ordered InAs<sub>0.25</sub>P<sub>0.75</sub> (space group P-43m, #215), Ag<sub>i</sub> center, ordered phase of the alloy by r2SCAN+rVV10 → QTAIM charge of the Ag atom with the defect in the +1 charge state 0.15 e
cristobalite-like GeSe2 (space group I-42d), interstitial Ag by r2SCAN+rVV10 → QTAIM charge of the Ag atom with the defect in the +1 charge state 0.33 e, QTAIM charge of the Ag atom with the defect in the -1 charge state 0.30 e